Calculated properties

Q: What does RPBE//rev-vdW-DF2 give for SiH3CH3* dissociation into SiH2CH3* and H* on the Si-terminated (112) surface of tetragonal WSi2 with 8.0 preadsorbed Cl atoms per nm² (1.24 nm² cell) (remark: not checked against measurements; the surface itself rearranges; the layer rearranges into a lower form than its reference; the layer rearranges into a higher form than its reference, and a lower one may exist; the layer has a lower arrangement that the search missed; may include a further rebuilding of the surface)?
A: The reaction energy at infinite separation of the adsorbed species is 0.96 eV.

Task: estimate the rev-vdW-DF2 on r2SCAN+rVV10 geometries result for the reaction Si-CH3 + HBr → Si-Br + CH4 of one molecule with one Si-CH3 bond in amorphous organosilicate dielectric (SiCOH) containing one -CH3 group per silicon atom (simulated as Si22C22O33H66) (at one 1.84 Å bond picked as typical, with the attacked Si bonded to O at 1.63, O at 1.63, O at 1.63 and C at 1.84 Å, and the leaving C to 3 H and 1 Si at angles of 111°, 111° and 111° to the bond) (remark: the same calculation in r2SCAN+rVV10 missed its lab check on reaction energies; the glass is a bond-switching model).
Answer: ΔEr (free gas + empty glass → reacted glass + free gaseous byproduct, < 0 if favorable) -0.97 eV

Q: What does RPBE//rev-vdW-DF2 give for the reaction Al(CH3)(Cp)* → Al(Cp)* + CH3* on Al-terminated Ni2Al3(10-11) (remark: this method puts whole depositions too far uphill)?
A: The reaction energy at infinite separation of the adsorbed species is -0.99 eV.

Task: estimate the rev-vdW-DF2 result for the elementary step CH3NCH2CH(CH3)O* → CH3CHCH2NCH3* + O* on the Al/Cu-terminated θ-CuAl2(101) surface (remark: not checked against measurements; the surface itself rearranges).
Answer: reaction energy at infinite separation of the adsorbed species -0.72 eV

Q: What does RPBE//r2SCAN+rVV10 give for the reaction Se (adatom) + Si (top layer) → Se (top layer) + Si (adatom) (an adatom's exchange into the top layer) on clean Si0.75Ge0.25(001)-(2×1), coherently strained to the Si lattice constant (−1.0%) (2.36 nm² cell) (remark: not checked against measurements; a bare dimer is flat rather than buckled in some state; one random arrangement of the alloy)?
A: The reaction energy (ΔE_rxn) is 0.34 eV.

Q: What does optB88-vdW//rev-vdW-DF2 give for C2H6* → 2 CH3* on Pt(111) (remark: not checked against measurements)?
A: The reaction energy at infinite separation of the adsorbed species is -0.04 eV.

Task: estimate the optB88-vdW//rev-vdW-DF2 result for AlH(CH3)2(ads) → AlH(CH3)(ads) + CH3(ads) on the Al-terminated (100) surface of RuAl at a CO precoverage of 11.2 nm⁻² (1.07 nm² cell) (remark: this method puts whole depositions too far uphill; an adsorbed state may be short-lived; the layer rearranges into a higher form than its reference, and a lower one may exist).
Answer: reaction energy at infinite separation of the adsorbed species 0.93 eV

Q: What does RPBE//r2SCAN+rVV10 give for the reaction NH2* → NH* + H* (ligand's decomposition on a metal; following NH3 → NH2* + H) on bare Rh(111) (0.99 nm² cell) (remark: not checked against measurements; its electronic state is in doubt; r2SCAN+rVV10's magnetism here may be an artefact)?
A: The reaction energy (ΔE_rxn) is -0.09 eV.

Task: estimate the rev-vdW-DF2 result for SiCl2I* → SiCl2* + I* on the Mo/Si-terminated (110) surface of tetragonal MoSi2 (remark: not checked against measurements).
Answer: reaction energy at infinite separation of the adsorbed species -0.01 eV

Q: What does optB88-vdW//rev-vdW-DF2 give for the reaction CH3NC* → CH3N* + C* on Sc/Si-terminated ScSi(010) (axes c < a < b) (remark: not checked against measurements)?
A: The reaction energy at infinite separation of the adsorbed species is 0.54 eV.

Task: estimate the optB88-vdW//rev-vdW-DF2 result for the surface reaction Al(CH3CH(CH2)CH3)3Cl(ads) → Al(CH3CH(CH2)CH3)2Cl(ads) + CH3CH(CH2)CH3(ads) on aluminum-terminated NiAl(100) (remark: this method puts whole depositions too far uphill).
Answer: reaction energy at infinite separation of the adsorbed species -1.05 eV

Task: estimate the optB88-vdW//rev-vdW-DF2 result for the reaction Mo(PF3)3* → Mo(PF3)2* + PF3* on Mo/N-terminated β-Mo2N(001) (remark: this method puts whole depositions too far uphill).
Answer: reaction energy at infinite separation of the adsorbed species -0.12 eV